First-principles data

DFT (PBE) gives orthorhombic Mg2SnTiO6 [Pmm2, #25] (remark: doubtful) a hole mass (harmonic mean over directions) of 1.744 m_e.
DFT (PBEsol) predicts that rhombohedral In3AlO6 [R3, #146] (-1.6% biaxial strain in the (0001) plane) (remark: doubtful) has a hole mass (harmonic mean over directions) of 2.041 m_e.
GLLB-SC gives orthorhombic Cd2ZnSeTe2 [Imm2, #44] a hole mass (harmonic mean over directions) of 0.200 m_e.
LDA+U gives rhombohedral V2Mo2O11 [R-3m, #166] (remark: doubtful) a hole mass (harmonic mean over directions) of 1.926 m_e.